A Zn atom (bonded to 4 O; 3.46 Å from the defect) at an O vacancy (charge +2; the missing O was bonded to 1 In and 2 Ga; nearest metals Ga at 2.4 Å, In at 2.5 Å, Ga at 3.4 Å, In at 3.4 Å and Ga at 3.4 Å) in amorphous In-Ga-Zn oxide (In:Ga:Zn = 2:3:1) was studied in LAK on r²SCAN geometries (remark: such values missed their lab check; a learned potential made the glass; includes a lasting rearrangement of the glass), where its quadrupole coupling C_Q of ⁶⁷Zn equals -26.8 MHz.